First-principles data

β-Si3N4, K_Si by DD-RSH-CAM -> emission FWHM at 300 K for electron capture in charge state -2 0.74 eV
cubic Sc2O3, W_Sc, on the 8a site with 6 O neighbours at a mean 2.12 Å by DD-RSH-CAM -> emission FWHM at 300 K for electron capture in charge state +3 0.78 eV
alpha-Al2O3, Mg_i by HSE (remark: a lower state may be missing; a charge may not be stable; this method missed its lab check on levels) -> PL band width W(300 K) for hole capture by the +1 state 1.05 eV
wurtzite GaN (P63mc), La on Ga's site by DD-RSH-CAM -> emission FWHM at 300 K for electron capture in charge state +1 0.52 eV